| compound | space group | case | method | remark | result |
|---|---|---|---|---|---|
| 3C-carborundum | F-43m | carbon–carbon defect pair (C<sub>Si</sub>–C<sub>Si</sub>), 3C polytype, charge +1, spin 1/2, about Cs symmetry, nucleus: Si with 4 C at 1.88 to 1.92 Å, 4.3 Å from the atom with the most spin | r2SCAN on HSE06 geometries | - | net unpaired spin inside the atomic Voronoi polyhedron 0.011 electrons |
| bare (10-10) face of AlN | - | C atom (in CH3; bonded to 3 H, and to Al of the surface) of reacted AlMe2(OiPr) (split into C4H10AlO (on Al and N) and CH3 (on Al)), surface coverage 0.59 nm⁻² | r2SCAN on r2SCAN+rVV10 geometries | other products may be lower | ground-state Bader charge of C -0.68 e; Bader charge on core-ionised C, counting the hole's positive charge -1.37 e; gain in QTAIM electron population of the adsorbate due to the core hole (exaggerates the charge transfer) 0.18 |